DFT results

HSE predicts that Zn on Ga's site with added H near the interface of Al2O3 on cation-terminated In0.5Ga0.5As(001) (3.4 Å below interface 1 on the In₀.₅Ga₀.₅As side, top Al₂O₃/cation-terminated In₀.₅Ga₀.₅As(001) interface) (remark: one site in one model; not checked against measurements) has a binding energy (positive if bound) relative to interstitial H 7.3 Å into the In0.5Ga0.5As (Fermi level at the VBM of In0.5Ga0.5As) of 0.75 eV, a binding energy (positive if bound) relative to interstitial H 7.3 Å into the In0.5Ga0.5As (Fermi level at mid-gap of In0.5Ga0.5As) of 0.75 eV and a binding energy (positive if bound) relative to interstitial H 7.3 Å into the In0.5Ga0.5As (Fermi level at the CBM of In0.5Ga0.5As) of 0.75 eV.